DFT results

tetragonal TiAg$_{3}$ (P4/nmm, #129)
functional: r²SCAN
zz component of the Ti electric-field-gradient tensor in its principal axis system: -0.05 ×10²¹ V/m²
EFG asymmetry (Ti): 0.00
Ti quadrupolar coupling constant C$_{Q}$ (absolute value): 0.275 MHz
highest Ti NQR frequency: 0.059 MHz

tetragonal ZrRhIr$_{2}$ (P4/mmm, #123)
functional: r²SCAN
DOS at the Fermi level: 0.66 per eV per atom

MgAg14Ga (Amm2)
functional: r²SCAN
Drude plasma energy ħΩ_p: 6.66 eV
Fermi-surface rms average of v$_{F}$: 10.2 ×10⁵ m/s
ρλ: 12.4 ×10⁻¹⁶ Ω m²
minimum plasma energy ħω_p: 6.48 eV
maximum plasma frequency: 6.86 eV
ρλ along the most favorable axis: 11.8 ×10⁻¹⁶ Ω m²

monoclinic Ge$_{2}$MoO$_{6}$ (C2/c, #15)
functional: HSE06
calculated energy band gap: 1.78 eV

tetragonal Ni$_{8}$Au (I4/mmm, #139)
functional: r²SCAN
PDOS(E$_{F}$) of nickel 3d orbitals per eV per atom of Ni: 1.30
PDOS(E$_{F}$) of gold 5d orbitals per eV per atom of Au: 0.22

monoclinic Cs$_{2}$RbPuBr$_{6}$ (P2$_{1}$/c, #14)
functional: r2SCAN+U
saturation magnetisation μ_0M_s: 0.13 T

Tl2Cu3NpF12 (R-3m)
functional: r2SCAN+U+rVV10
Np 6d orbital occupancy per atom: 1.2
VBM-referenced center of mass of the occupied Np 6d partial DOS: -5.30 eV
Np 5f orbital occupancy per atom: 3.7
VBM-referenced center of mass of the occupied Np 5f partial DOS: -0.83 eV
F 2p orbital occupancy per atom: 5.6
VBM-referenced center of mass of the occupied F 2p partial DOS: -4.63 eV

β-TiFeH (Pmma, #51)
functional: r²SCAN
mean Bader charge on titanium atoms: 1.34 e
mean Bader charge on iron atoms: -0.76 e
mean Bader charge on hydrogen atoms: -0.58 e

cubic Ce$_{2}$U$_{2}$O$_{7}$ (Fd$\bar{3}$m, #227)
functional: r2SCAN+U
μ_Ce: 0.94 Bohr magnetons
μ_U: 1.64 Bohr magnetons

tetragonal YScB$_{12}$ (P4/mmm, #123)
functional: r²SCAN
worst-axis resistivity scaling figure of merit ρ$_{0}$ × λ: 20.4 ×10⁻¹⁶ Ω m²

C18H38N4O8 (P-1)
functional: r2SCAN+rVV10
average Bader volume per C atom: 7.4 Å³
average Bader volume per H atom: 5.0 Å³
average Bader volume per O atom: 18.0 Å³
average Bader volume per N atom: 13.7 Å³

Sc3Pd4 (R-3)
functional: r²SCAN
rigidity modulus: 28.0 GPa
modulus of elasticity in tension: 77.9 GPa
Poisson's coefficient ν: 0.39
D$_{calc}$: 7.63 g/cc
bulk modulus B: 121 GPa
elastic anisotropy (universal index): 0.37

tetragonal MoMnGe (I4/mmm, #139)
functional: r²SCAN
absorption cross section per unit volume of a small sphere in water from 400 to 700 nm: 13 μm²/μm³
absorption cross section per unit volume of a small sphere in water from 700 to 1350 nm: 5.5 μm²/μm³

Fr2La6N2Te7 (C2/m)
functional: r2SCAN+rVV10
average volume per atom: 37.6 A^3/atom

tetragonal Ca$_{2}$Ni$_{4}$ZnGe$_{3}$ (P$\bar{4}$m2, #115)
functional: r²SCAN
L*: 80
CIE a*: 2
colour coordinate b*: 6
CIELAB chroma C*: 6

hexagonal CdThMo$_{3}$O$_{12}$ (P6$_{3}$/m, #176)
functional: r²SCAN
average Bader volume per Cd atom: 15.3 Å³
average Bader volume per Th atom: 16.5 Å³
average Bader volume per Mo atom: 11.2 Å³
average Bader volume per O atom: 16.5 Å³

monoclinic Zr$_{2}$SeS$_{2}$ (C2/c, #15)
functional: r²SCAN
imaginary part of the interband dielectric function at 0.5 eV: 27
imaginary part of the interband dielectric function at 0.75 eV: 15
imaginary part of the interband dielectric function at 1 eV: 7.1
imaginary part of the interband dielectric function at 1.25 eV: 9.6
imaginary part of the interband dielectric function at 1.5 eV: 8.5
imaginary part of the interband dielectric function at 2 eV: 5.7

monoclinic La$_{6}$Sb$_{2}$TeS$_{3}$ (C2/m, #12)
functional: HSE06
calculated energy band gap: 0.00 eV

tetragonal Rh$_{4}$Pt$_{2}$In$_{2}$B (I4/mmm, #139)
functional: r²SCAN
single-crystal elastic constant C11: 330 GPa
single-crystal elastic constant C12: 138 GPa
single-crystal elastic constant C13: 181 GPa
single-crystal elastic constant C33: 301 GPa
single-crystal elastic constant C44: 88.9 GPa
single-crystal elastic constant C66: 68.4 GPa

monoclinic Y$_{3}$PtSi$_{3}$ (C2/m, #12)
functional: r²SCAN
imaginary part of the interband dielectric function at 0.5 eV: 43
imaginary part of the interband dielectric function at 0.75 eV: 42
imaginary part of the interband dielectric function at 1 eV: 25
imaginary part of the interband dielectric function at 1.25 eV: 16
imaginary part of the interband dielectric function at 1.5 eV: 14
imaginary part of the interband dielectric function at 2 eV: 14

monoclinic TiICl$_{3}$ (P2$_{1}$/m, #11)
functional: r2SCAN+rVV10
electron DOS effective mass: 5.3 m0
N$_{c}$ at 300 K: 3.1e+20 cm⁻³
energy separation to the next conduction band: 0.00 eV
valence-band hole effective mass: 1.3 m0
hole density-of-states effective mass: 3.9 m0
VB effective density of states at 300 K: 1.9e+20 cm⁻³

RbI3O8 (P-4)
functional: r2SCAN+rVV10
average volume per atom: 16.9 A^3/atom

Cs2CaZn2O4 (C2/m)
functional: r²SCAN
Ca quadrupolar coupling constant C$_{Q}$ (absolute value): 6.13 MHz
highest Ca NQR frequency: 1.29 MHz
zz component of the Zn electric-field-gradient tensor in its principal axis system: 7.23 ×10²¹ V/m²
EFG asymmetry (Zn): 0.75
Zn quadrupolar coupling constant C$_{Q}$ (absolute value): 21.3 MHz
highest Zn NQR frequency: 5.88 MHz

trigonal zinc monoxide (ZnO) (P3m1, #156)
functional: r2SCAN shifted to the HSE06 gap
n(0): 1.95
high-frequency dielectric constant ε$_{∞}$: 3.82
refractive index n (λ = 589 nm): 2.08
birefringence Δn at long wavelengths: 0.004
birefringence Δn at 589 nm: 0.000
direct optical absorption onset E$_{onset}$ at 1 μm⁻¹: 2.46 eV
lab value: ZnO (2H, P63mc): electronic permittivity = 3.72; ZnO (P63mc): refractive index = 2.1 (at 525 nm, approximate, for 500-550 nm); ZnO (hexagonal, P63mc): size of the birefringence = 0.016 (at 589 nm)

tetragonal ErMn$_{12}$ (I$\bar{4}$m2, #119)
functional: r²SCAN
imaginary part of the interband dielectric function at 0.5 eV: 32
imaginary part of the interband dielectric function at 0.75 eV: 41
imaginary part of the interband dielectric function at 1 eV: 36
imaginary part of the interband dielectric function at 1.25 eV: 33
imaginary part of the interband dielectric function at 1.5 eV: 27
imaginary part of the interband dielectric function at 2 eV: 17

monoclinic Sc$_{2}$NiSn (P2$_{1}$/m, #11)
functional: r²SCAN
Drude plasma energy ħΩ_p: 1.83 eV
Fermi-surface rms average of v$_{F}$: 2.67 ×10⁵ m/s
ρλ: 42.4 ×10⁻¹⁶ Ω m²
minimum plasma energy ħω_p: 1.63 eV
maximum plasma frequency: 1.97 eV
ρλ along the most favorable axis: 36.7 ×10⁻¹⁶ Ω m²

triclinic C$_{8}$H$_{24}$F$_{6}$N$_{7}$NiP (P$\bar{1}$, #2)
functional: r2SCAN+rVV10
calculated energy band gap: 2.60 eV

monoclinic ScHf$_{2}$ (C2/c, #15)
functional: r²SCAN
Drude plasma energy ħΩ_p: 3.00 eV
Fermi-surface rms average of v$_{F}$: 3.12 ×10⁵ m/s
ρλ: 18.4 ×10⁻¹⁶ Ω m²
minimum plasma energy ħω_p: 2.86 eV
maximum plasma frequency: 3.12 eV
ρλ along the most favorable axis: 17.4 ×10⁻¹⁶ Ω m²

orthorhombic CsLiY$_{2}$O$_{4}$ (Cmcm, #63)
functional: HSE06
calculated direct band gap: 5.14 eV
calculated band gap with SOC: 5.11 eV

hexagonal Mg$_{3}$Pd$_{3}$AgZn$_{2}$ (P$\bar{6}$2m, #189)
functional: r²SCAN
DOS at the Fermi level: 0.31 per eV per atom

orthorhombic ReAl$_{6}$ (Cmcm, #63)
functional: r²SCAN
bulk modulus B$_{0}$: 122 GPa

TlPb2LaSe4 (P2/m)
functional: r2SCAN+rVV10
electron effective mass along [010]: 0.27 m0
electron m* at 9° relative to [101]: 0.65 m0
electron m* at 10° relative to [10$\bar{1}$]: 2.9 m0